Simulation summary

With RPBE, we obtain for diffusion of the Si vacancy along the Σ5 (310)[001] symmetric tilt grain boundary in fluorite CoSi2 (remark: not checked against measurements) a segregation energy from the same defect in bulk CoSi2 (negative if bound) of -1.32 eV.
Calculations on diffusion of the Co self-interstitial along the coincidence interface of Si-terminated CoSi2(111) with two sheets of graphene (3:7 coincidence cell, 10.9° rotation, graphene strained 0.1% and 0.1%) with RPBE+D4 (remark: the same calculation in r2SCAN missed its lab check; an idealized interface; not relaxed in its magnetic state; its dispersion energy is unsure) yield a segregation energy from the same defect in bulk CoSi2 (negative if bound) of -0.16 eV.
With RPBE, we obtain for diffusion of the Si self-interstitial along the coincidence interface of Si-terminated CoSi2(111) with bcc Ta(110) (5:8 surface unit cells, twist angle 24.7°, in-plane strain in Ta of 0.5% and -1.5%) (remark: the same calculation in r2SCAN missed its lab check; an idealized interface; metastable, as the host can rebuild around the defect; the defect's lowest form includes an antisite, and might come apart) a segregation energy from the same defect in bulk CoSi2 (negative if bound) of -0.41 eV.
With PBEsol, we obtain for diffusion of the Co vacancy along the coincidence interface of Si-terminated CoSi2(111) with N-terminated WC-type TaN(0001) (domain-matched at 7:12 surface unit cells, 10.9° twist, TaN carrying strains of -2.2% and -2.2%) (remark: the same calculation in r2SCAN missed its lab check; an idealized interface; a lower structure may exist; the clean interface may be only metastable) a segregation energy from the same defect in bulk CoSi2 (negative if bound) of -1.17 eV.
Calculations on diffusion of the Co self-interstitial along the coincidence interface of Si-terminated CoSi2(111) with β-Si3N4(0001) (domain-matched at 4:1 surface unit cells, 0° twist, Si3N4 carrying strains of -1.2% and -1.2%) with RPBE (remark: the same calculation in r2SCAN missed its lab check; an idealized interface; not relaxed in its magnetic state) yield a segregation energy from the same defect in bulk CoSi2 (negative if bound) of 0.20 eV.